Calculated properties

| Crystal | Case | Theory | Remark | Bond length d(Ta-H) [angstrom] | Shortest Ta–N bond length [angstrom] | Longest Ta-N bond distance [angstrom] |
|---|---|---|---|---|---|---|
| bare cubic TaN(100), distorted | surface Ta atom (bonded to H and 5 N; 0.5 Å below the adsorbate-free surface's top heavy atom) beside reacted HF (split into F (on Ta) and H (on Ta)), coverage 0.65 per nm² | r²SCAN+rVV10 | the thin slab distorts; the surface is metastable, as it has a lower form; other products may be lower | 1.78 | 2.14 | 2.36 |